Computed values

Task: estimate the r2SCAN+rVV10 result for NiRhBi<sub>4</sub> [P2<sub>1</sub>/c, No. 14].
Answer: formation enthalpy -0.10 eV per atom

Q: What does r2SCAN+rVV10 give for RbSnBi [P6<sub>3</sub>mc, No. 186]?
A: The formation enthalpy is -0.35 eV per atom.

Task: estimate the r²SCAN result for Fe<sub>3</sub>Ni<sub>20</sub>B<sub>6</sub> [Fm-3m, No. 225].
Answer: formation enthalpy -0.23 eV per atom

Task: estimate the rev-vdW-DF2 result for SrZnPbAs<sub>2</sub> [R-3m, No. 166].
Answer: formation enthalpy -0.63 eV per atom

Task: estimate the r²SCAN result for KLaBiScO<sub>6</sub> [Pc, No. 7].
Answer: formation enthalpy -2.55 eV per atom

Task: estimate the r²SCAN result for Ba<sub>2</sub>SrVO<sub>4</sub>N [P2<sub>1</sub>/c, No. 14].
Answer: formation enthalpy -2.69 eV per atom

Q: What does r2SCAN+rVV10 give for barium disilicate [Pnma, No. 62]?
A: The formation enthalpy is -3.21 eV per atom.
Experimentally, it has a formation enthalpy of -609 kcal/mol (298 K).

Task: estimate the r2SCAN+rVV10 result for PbHg<sub>32</sub>Be<sub>7</sub>Se<sub>40</sub> [P-4, No. 81] (non-spin-polarized).
Answer: formation enthalpy -0.34 eV per atom

Q: What does r²SCAN give for Ta<sub>7</sub>N<sub>9</sub> [P321, No. 150]?
A: The formation enthalpy is -1.25 eV per atom.

Q: What does r²SCAN give for Ti<sub>5</sub>N<sub>4</sub> [P-1, No. 2]?
A: The formation enthalpy is -1.82 eV per atom.

Task: estimate the r²SCAN result for ordered RbIrPtGe<sub>0.75</sub>Si<sub>0.25</sub>As [P4mm, No. 99].
Answer: formation enthalpy -0.52 eV per atom

Task: estimate the r2SCAN+rVV10 result for ReAsTeO<sub>7</sub> [Pc, No. 7].
Answer: formation enthalpy -1.41 eV per atom

Task: estimate the r²SCAN result for Si<sub>39</sub>BC<sub>39</sub>As [Cm, No. 8].
Answer: formation enthalpy -0.26 eV per atom

Q: What does r2SCAN+rVV10 give for NiAs-type manganese arsenide?
A: The formation enthalpy is -0.46 eV per atom.
Experiment gives it a formation enthalpy of -56.9 kJ/mol (298.15 K).

Task: estimate the r2SCAN+rVV10 result for indium phosphate [P2<sub>1</sub>/c, No. 14].
Answer: formation enthalpy -2.23 eV per atom

Task: estimate the r²SCAN result for RaCu<sub>2</sub>ThS<sub>4</sub> [Cm, No. 8].
Answer: formation enthalpy -1.55 eV per atom

Q: What does r2SCAN+rVV10 give for ScCdSbTe [P4/mmm, No. 123]?
A: The formation enthalpy is -0.71 eV per atom.

Q: What does r²SCAN give for TlSc<sub>3</sub>Zr<sub>2</sub>N<sub>4</sub> [P6<sub>3</sub>/mmc, No. 194]?
A: The formation enthalpy is -1.73 eV per atom.

Task: estimate the r²SCAN result for Co<sub>4</sub>Mn<sub>3</sub>CrS<sub>8</sub> [P-4, No. 81].
Answer: formation enthalpy -0.75 eV per atom

Q: What does r²SCAN give for Sc<sub>5</sub>Pt<sub>2</sub>In<sub>4</sub> [Pbam, No. 55]?
A: The formation enthalpy is -0.90 eV per atom.

Task: estimate the r²SCAN result for LiAgZnSiO<sub>4</sub> [Pc, No. 7].
Answer: formation enthalpy -2.04 eV per atom

Q: What does r²SCAN give for GaSiAs [Pmn2<sub>1</sub>, No. 31]?
A: The formation enthalpy is -0.27 eV per atom.

Task: estimate the r2SCANh result for In15NbMo8O48 [Cmm2].
Answer: formation enthalpy -1.93 eV per atom

Q: What does r²SCAN give for Ti<sub>5</sub>Nb<sub>3</sub>B<sub>8</sub>C<sub>4</sub> [R-3m, No. 166] (non-spin-polarized)?
A: The formation enthalpy is -0.96 eV per atom.

Q: What does r²SCAN give for LiSrAs [P6<sub>3</sub>/mmc, No. 194]?
A: The formation enthalpy is -1.21 eV per atom.

Task: estimate the r²SCAN result for Hf<sub>6</sub>W<sub>3</sub>Mo<sub>2</sub>Re<sub>6</sub>Zn [C2, No. 5].
Answer: formation enthalpy -0.32 eV per atom

Task: estimate the r²SCAN result for TiNi<sub>2</sub>Cu [P6<sub>3</sub>/mmc, No. 194].
Answer: formation enthalpy 0.01 eV per atom

Q: What does r²SCAN give for KTa8C8 [I4/mmm]?
A: The formation enthalpy is -0.55 eV per atom.

Q: What does r2SCANh give for AgPtO<sub>3</sub> [Cmcm, No. 63]?
A: The formation enthalpy is -0.32 eV per atom.

Q: What does r²SCAN give for NiPd3AuHgAl3 [Amm2]?
A: The formation enthalpy is -0.62 eV per atom.

Q: What does r²SCAN give for kusachiite (copper bismuth oxide)?
A: The formation enthalpy is -1.16 eV per atom.

Q: What does r2SCAN+rVV10 give for ScSb<sub>3</sub>O<sub>6</sub>(PO<sub>4</sub>)<sub>2</sub> [R-3m, No. 166]?
A: The formation enthalpy is -2.17 eV per atom.